1T-platinum diselenide, +3.6% shear deformation between [1$\bar{1}$00] and [11$\bar{2}$0] / r2SCAN+D3(BJ) / average nearest-neighbor distance 2.500 Å / smallest first-neighbour distance of selenium 2.500 Å / longest Se–neighbour distance in the first coordination sphere 2.529 Å
AlIn$_5$P$_4$Sb$_2$ (space group #156) / MS1 / computed band gap 0.00 eV